Computed values

We ran HSE06+SOC on free holes in Be2SeS in P-4m2 and found that its (S²σ/τ)_max at room temperature is 8.7 ×10¹⁰ W/(m K² s), its (S²σ/τ)_max at T = 600 K is 32 ×10¹⁰ W/(m K² s) and its (S²σ/τ)_max at T = 900 K is 66 ×10¹⁰ W/(m K² s).
When n-type carriers in CdZnGe2P4 in I-4 is calculated with HSE06+SOC, the largest ratio of power factor to scattering time at room temperature with a thermopower of at least 100 μV/K in magnitude is 6.1 ×10¹⁰ W/(m K² s) and the largest ratio of power factor to scattering time at 600 K with a thermopower of at least 100 μV/K in magnitude is 53 ×10¹⁰ W/(m K² s).
When free holes in YSc3O6 in P2_1/m is calculated with HSE06+SOC, the (S²σ/τ)_max at room temperature is 6.2 ×10¹⁰ W/(m K² s), the (S²σ/τ)_max at T = 600 K is 12 ×10¹⁰ W/(m K² s) and the (S²σ/τ)_max at T = 900 K is 14 ×10¹⁰ W/(m K² s).
We ran r2SCAN+SOC on free holes in Hf2Pt2InSb in I-42d (remark: The undoped crystal's own electrons and holes change the coefficient by 10 μV/K or more up to 10¹⁸ per cm³ at 900 K, and the second set's often at heavier doping and lower temperature too. Those values hang on the gap, and on giving electrons and holes the same relaxation time. HSE06 gives these bands a gap of 1.10 eV) and found that its (S²σ/τ)_max at room temperature is 8.3 ×10¹⁰ W/(m K² s), its (S²σ/τ)_max at T = 600 K is 21 ×10¹⁰ W/(m K² s) and its (S²σ/τ)_max at T = 900 K is 32 ×10¹⁰ W/(m K² s).
When n-type carriers in Hf3TiO8 in I-42m is calculated with r2SCAN+SOC, the (S²σ/τ)_max at room temperature is 9.4 ×10¹⁰ W/(m K² s), the (S²σ/τ)_max at T = 600 K is 14 ×10¹⁰ W/(m K² s) and the (S²σ/τ)_max at T = 900 K is 15 ×10¹⁰ W/(m K² s).
We ran HSE06+SOC on holes in La3Cu3Sb4 in I-43d and found that its (S²σ/τ)_max at room temperature is 8.9 ×10¹⁰ W/(m K² s), its (S²σ/τ)_max at T = 600 K is 21 ×10¹⁰ W/(m K² s) and its (S²σ/τ)_max at T = 900 K is 34 ×10¹⁰ W/(m K² s).
When n-type carriers in K2NaTlF6 in Fm-3m is calculated with HSE06+SOC, the (S²σ/τ)_max at room temperature is 3.4 ×10¹⁰ W/(m K² s), the (S²σ/τ)_max at T = 600 K is 9.3 ×10¹⁰ W/(m K² s) and the (S²σ/τ)_max at T = 900 K is 16 ×10¹⁰ W/(m K² s).
We ran HSE06+SOC on n-type carriers in rubidium silicofluoride in Fm-3m and found that its (S²σ/τ)_max at room temperature is 3.1 ×10¹⁰ W/(m K² s), its (S²σ/τ)_max at T = 600 K is 8.5 ×10¹⁰ W/(m K² s) and its (S²σ/τ)_max at T = 900 K is 16 ×10¹⁰ W/(m K² s).
We ran r2SCAN+SOC on n-type carriers in AgZn2InS4 in I-42m and found that its (S²σ/τ)_max at room temperature is 1.7 ×10¹⁰ W/(m K² s), its (S²σ/τ)_max at T = 600 K is 4.5 ×10¹⁰ W/(m K² s) and its (S²σ/τ)_max at T = 900 K is 8.1 ×10¹⁰ W/(m K² s).
We ran r2SCAN+SOC on free holes in AgAs2 in P2_1/c (remark: The undoped crystal's own electrons and holes change the coefficient by 10 μV/K or more up to 10¹⁸ per cm³ at 600 K and up to 10¹⁹ at 900 K, and the second set's often at heavier doping and lower temperature too. Those values, of which some even have their sign reversed, hang on the gap, and on giving electrons and holes the same relaxation time. r2SCAN usually makes a gap too narrow. HSE06 gives these bands a gap of 0.95 eV) and found that its largest ratio of power factor to scattering time at room temperature with a thermopower of at least 100 μV/K in magnitude is 18 ×10¹⁰ W/(m K² s).
We ran r2SCAN+SOC on electrons in antiperovskite Ca3BiN in Pm-3m (remark: The undoped crystal's own electrons and holes change the coefficient by 10 μV/K or more up to 10¹⁸ per cm³ at 600 K and up to 10¹⁹ at 900 K, and the second set's often at heavier doping and lower temperature too. Those values, of which some even have their sign reversed, hang on the gap, and on giving electrons and holes the same relaxation time. r2SCAN usually makes a gap too narrow. HSE06 gives these bands a gap of 0.63 eV) and found that its (S²σ/τ)_max at room temperature is 4.7 ×10¹⁰ W/(m K² s), its (S²σ/τ)_max at T = 600 K is 14 ×10¹⁰ W/(m K² s) and its (S²σ/τ)_max at T = 900 K is 26 ×10¹⁰ W/(m K² s).
When n-type carriers in Ag6TaVS8 in P-4m2 is calculated with r2SCAN+SOC (remark: The undoped crystal's own electrons and holes change the coefficient by 10 μV/K or more up to 10¹⁸ per cm³ at 600 K and up to 10¹⁹ at 900 K, and the second set's often at heavier doping and lower temperature too. Those values, of which some even have their sign reversed, hang on the gap, and on giving electrons and holes the same relaxation time. r2SCAN usually makes a gap too narrow. HSE06 gives these bands a gap of 1.84 eV; The electrons are so heavy that they may hop rather than move in bands, which the calculation assumes), the (S²σ/τ)_max at room temperature is 8.2 ×10¹⁰ W/(m K² s), the (S²σ/τ)_max at T = 600 K is 8.3 ×10¹⁰ W/(m K² s) and the (S²σ/τ)_max at T = 900 K is 6.9 ×10¹⁰ W/(m K² s).
We ran HSE06+SOC on n-type carriers in SrAg2O4 in I4_1/a and found that its (S²σ/τ)_max at room temperature is 7.3 ×10¹⁰ W/(m K² s), its (S²σ/τ)_max at T = 600 K is 16 ×10¹⁰ W/(m K² s) and its (S²σ/τ)_max at T = 900 K is 21 ×10¹⁰ W/(m K² s).
When free holes in half-Heusler TaCoSn in F-43m is calculated with r2SCAN+SOC (remark: The undoped crystal's own electrons and holes change the coefficient by 10 μV/K or more up to 10¹⁸ per cm³ at 900 K, and the second set's often at heavier doping and lower temperature too. Those values hang on the gap, and on giving electrons and holes the same relaxation time. HSE06 gives these bands a gap of 1.44 eV), the (S²σ/τ)_max at room temperature is 48 ×10¹⁰ W/(m K² s), the (S²σ/τ)_max at T = 600 K is 110 ×10¹⁰ W/(m K² s) and the (S²σ/τ)_max at T = 900 K is 140 ×10¹⁰ W/(m K² s).
When n-type carriers in triclinic bismuth orthoniobate is calculated with r2SCAN+SOC, the (S²σ/τ)_max at room temperature is 12 ×10¹⁰ W/(m K² s), the (S²σ/τ)_max at T = 600 K is 17 ×10¹⁰ W/(m K² s) and the (S²σ/τ)_max at T = 900 K is 20 ×10¹⁰ W/(m K² s).
When n-type carriers in tetragonal barium molybdate(VI) is calculated with r2SCAN+SOC, the (S²σ/τ)_max at room temperature is 15 ×10¹⁰ W/(m K² s), the (S²σ/τ)_max at T = 600 K is 23 ×10¹⁰ W/(m K² s) and the (S²σ/τ)_max at T = 900 K is 23 ×10¹⁰ W/(m K² s).
When n-type carriers in ZrSnO4 in Cmmm is calculated with r2SCAN+SOC, the (S²σ/τ)_max at room temperature is 2.6 ×10¹⁰ W/(m K² s), the (S²σ/τ)_max at T = 600 K is 7.3 ×10¹⁰ W/(m K² s) and the (S²σ/τ)_max at T = 900 K is 13 ×10¹⁰ W/(m K² s).
When n-type carriers in NaAsS2 in P2_1/c is calculated with HSE06+SOC, the largest ratio of power factor to scattering time at room temperature with a thermopower of at least 100 μV/K in magnitude is 6.0 ×10¹⁰ W/(m K² s).
When electrons in TlIn3S5 in C2/m is calculated with r2SCAN+SOC, the (S²σ/τ)_max at room temperature is 8.7 ×10¹⁰ W/(m K² s), the (S²σ/τ)_max at T = 600 K is 19 ×10¹⁰ W/(m K² s) and the (S²σ/τ)_max at T = 900 K is 26 ×10¹⁰ W/(m K² s).
When holes in Cd(H2PO3)2·H2O in P-1 is calculated with r2SCAN+SOC, the (S²σ/τ)_max at room temperature is 9.0 ×10¹⁰ W/(m K² s), the (S²σ/τ)_max at T = 600 K is 13 ×10¹⁰ W/(m K² s) and the (S²σ/τ)_max at T = 900 K is 15 ×10¹⁰ W/(m K² s).
We ran HSE06+SOC on free holes in beta-beryllium monoxide and found that its (S²σ/τ)_max at room temperature is 18 ×10¹⁰ W/(m K² s), its (S²σ/τ)_max at T = 600 K is 46 ×10¹⁰ W/(m K² s) and its (S²σ/τ)_max at T = 900 K is 73 ×10¹⁰ W/(m K² s).
When free holes in ZnGa2Te3Se in P1 is calculated with r2SCAN+SOC, the (S²σ/τ)_max at room temperature is 6.3 ×10¹⁰ W/(m K² s), the (S²σ/τ)_max at T = 600 K is 22 ×10¹⁰ W/(m K² s) and the (S²σ/τ)_max at T = 900 K is 40 ×10¹⁰ W/(m K² s).
We ran HSE06+SOC on free holes in LiAg3O2 in Ibam and found that its (S²σ/τ)_max at room temperature is 7.9 ×10¹⁰ W/(m K² s), its (S²σ/τ)_max at T = 600 K is 20 ×10¹⁰ W/(m K² s) and its (S²σ/τ)_max at T = 900 K is 32 ×10¹⁰ W/(m K² s).
We ran HSE06+SOC on free holes in IrSb2 in P2_1/c and found that its (S²σ/τ)_max at room temperature is 15 ×10¹⁰ W/(m K² s), its (S²σ/τ)_max at T = 600 K is 36 ×10¹⁰ W/(m K² s) and its (S²σ/τ)_max at T = 900 K is 65 ×10¹⁰ W/(m K² s).
We ran r2SCAN+SOC on n-type carriers in K2LiVO4 in C2/m (remark: The electrons are so heavy that they may hop rather than move in bands, which the calculation assumes) and found that its (S²σ/τ)_max at room temperature is 6.9 ×10¹⁰ W/(m K² s), its (S²σ/τ)_max at T = 600 K is 6.6 ×10¹⁰ W/(m K² s) and its (S²σ/τ)_max at T = 900 K is 5.7 ×10¹⁰ W/(m K² s).
When n-type carriers in Li4NCl in R-3m is calculated with r2SCAN+SOC, the (S²σ/τ)_max at room temperature is 8.7 ×10¹⁰ W/(m K² s), the (S²σ/τ)_max at T = 600 K is 26 ×10¹⁰ W/(m K² s) and the (S²σ/τ)_max at T = 900 K is 50 ×10¹⁰ W/(m K² s).
When free holes in LiSrAs in Pnma is calculated with r2SCAN+SOC, the (S²σ/τ)_max at room temperature is 4.4 ×10¹⁰ W/(m K² s), the (S²σ/τ)_max at T = 600 K is 15 ×10¹⁰ W/(m K² s) and the (S²σ/τ)_max at T = 900 K is 28 ×10¹⁰ W/(m K² s).
When n-type carriers in Ba2InO3Cl in P4/nmm is calculated with r2SCAN+SOC, the largest ratio of power factor to scattering time at 600 K with a thermopower of at least 100 μV/K in magnitude is 8.8 ×10¹⁰ W/(m K² s).
We ran HSE06+SOC on n-type carriers in Mg2TiSnO6 in R3 and found that its (S²σ/τ)_max at room temperature is 15 ×10¹⁰ W/(m K² s), its (S²σ/τ)_max at T = 600 K is 29 ×10¹⁰ W/(m K² s) and its (S²σ/τ)_max at T = 900 K is 34 ×10¹⁰ W/(m K² s).
When n-type carriers in SrAg2S2 in P-3m1 is calculated with r2SCAN+SOC, the (S²σ/τ)_max at room temperature is 1.8 ×10¹⁰ W/(m K² s), the (S²σ/τ)_max at T = 600 K is 4.8 ×10¹⁰ W/(m K² s) and the (S²σ/τ)_max at T = 900 K is 8.7 ×10¹⁰ W/(m K² s).
When n-type carriers in beta-LiAsSe2 is calculated with HSE06+SOC, the (S²σ/τ)_max at room temperature is 14 ×10¹⁰ W/(m K² s), the (S²σ/τ)_max at T = 600 K is 30 ×10¹⁰ W/(m K² s) and the (S²σ/τ)_max at T = 900 K is 50 ×10¹⁰ W/(m K² s).
We ran HSE06+SOC on n-type carriers in Ag2GaBS4 in I-4 and found that its largest ratio of power factor to scattering time at 900 K with a thermopower of at least 100 μV/K in magnitude is 9.6 ×10¹⁰ W/(m K² s).